Formula & System & Functional & Remark & Result \\
\hline
alpha-gallium nitride & P dopant on a N site paired with a Mg dopant on a Ga site, charge 0, spin 1/2, about C3v symmetry, nucleus: Ga with 3 N at 1.92 to 1.95 Å and 1 P at 2.23 Å, 2.23 Å from the atom with the most spin, mean of 3 alike & PBEsol on HSE06 geometries & the sign means little, as η is near 1 & e²qQ/h for ⁶⁹Ga 9.23 MHz \\
amorphous oxide with a metal composition of In:Ga:Zn = 5:1:6 & Zn atom (bonded to 3 O; to 4 O without the defect; 3.12 Å from the defect) at interstitial H (charge -1; as a hydroxyl; nearest metals Zn at 2.5 Å, Zn at 2.6 Å, Ga at 2.7 Å, In at 2.7 Å and In at 2.8 Å) & HSE06 on r²SCAN geometries & such values missed their lab check; a learned potential made the glass; it may ionize in a larger cell; metals trap two of the electrons, and in HSE06 such forms are almost never as stable as charge +1; includes a lasting rearrangement of the glass & electric quadrupole interaction constant C_Q(⁶⁷Zn) 28.5 MHz \\